DFT results

Sc_Se in free-standing monolayer 2H-WSe2 / HSE06 (remark: such sites, shapes and spins missed their lab check) / separation between the Sc atom and its closest neighbour, W, for q = +1: 2.83 Å / Bader partial charge on the Sc atom, cell charge +1: 1.45 e / net spin magnetic moment (q = 0): 1 Bohr magnetons / separation between the Sc atom and its closest neighbour, W, for q = 0: 2.71 Å / Bader partial charge on the Sc atom, cell charge 0: 1.42 e / net spin magnetic moment (q = -1): 0.0 Bohr magnetons